compound	space group	system	functional	remark	result
La5As4Bi	R-3m	neutral V_La defect (site 1 of 3), 40-site supercell, all Δμ = 0 relative to the elemental phases	PET-MAD-S 1.6 (machine-learned potential)	-	formation energy 6.3 eV
NiSi	Pmmn	(100) surface, 5.9 Å film	LDA	doubtful: it includes the strain energy of another functional's geometry	surface energy 2.1 J/m²
VNbMo2O10	P4mm	neutral H_i defect, 28-site supercell, all Δμ = 0 relative to the elemental phases	HSE06	doubtful: it includes the strain energy of another functional's geometry	formation energy 1.3 eV
Hf2GaC	R-3m	(11-20) surface plane, 9.8 Å thick film	rev-vdW-DF2	doubtful: it includes the strain energy of another functional's geometry	surface energy 2.7 J/m²